[DFT (r2SCAN)] rhombohedral MoO3 (R3), (11-23) surface: surface energy = 0.48 J/m2
[DFT (r2SCAN)] orthorhombic Ag4Au3Cd4 (Immm): net moment = 0.00 μB/atom
[r2SCAN+D4] GaHfTe (P4/nmm): bulk modulus = 96 GPa
[DFT (r2SCAN)] NbSiSe (P4/nmm), (001) surface: work function = 4.63 eV
[phonons alone in r2SCAN, at 300 K] cubic Co3Al3Si4 (Im-3m): mean free path of electrons at 300 K in r2SCAN, with any correction for spin-orbit coupling = 7.5 nm, phonon-limited resistivity at 300 K = 30.43 μΩ cm
[an index that was given by hand] cubic TiIr2Be (Fm-3m), gap: HSE06, wavelength: 365, period: 100, width: 30, height: 150 (remark: with an index that was given by hand): wire-grid extinction ratio at 365 nm = 63.2 dB, wire-grid transmittance at 365 nm = 58 %, film's refractive index n at 365 nm = 3.95, film's extinction coefficient k at 365 nm = 2.47
[DFT (r2SCAN)] monoclinic Ta6O (C2/m): volume = 16.3 Å³/atom
[rev-vdW-DF2] monoclinic NO3Br (P21/m): net moment = 0.00 μB/atom
[DD-r2SCANH with spin-orbit coupling] triclinic RuN3F2 (P-1): calculated band gap = 5.49 eV
[hybrid DFT (HSE06)] monoclinic Cs4ZnSnBi2Te2 (C2/m): calculated least direct gap = 1.32 eV, calculated band gap with spin-orbit coupling = 0.88 eV, density = 4.89 g/cm³, energy above competing phases = 9 meV/atom
[r2SCAN+rVV10] orthorhombic Ag2Hg (Immm), (101) surface: surface energy = 0.88 J/m2
[hybrid DFT (HSE06)] orthorhombic Ag2WO4 (Pnnm): calculated band gap = 3.33 eV; vs expt.: Ag2WO4 (β): optical gap = 2.93 eV (powder, UV-vis diffuse reflectance)
[Meep, on r2SCAN] orthorhombic TbPdSn (Pnma): wire-grid extinction ratio at 365 nm = 24.0 dB, wire-grid transmittance at 365 nm = 66 %
[r2SCANh] tetragonal SrCu2O4 (I41/a): calculated band gap = 1.94 eV
[r2SCAN+rVV10] orthorhombic KTlSe (Pnma): volume = 32.6 Å³/atom
[r2SCAN+U with independent particles and r2SCAN+U's gap, at long wavelengths] orthorhombic LuMnO3 (Pnma): long-wave birefringence by independent particles = 0.226, long-wave refractive index by independent particles = 2.49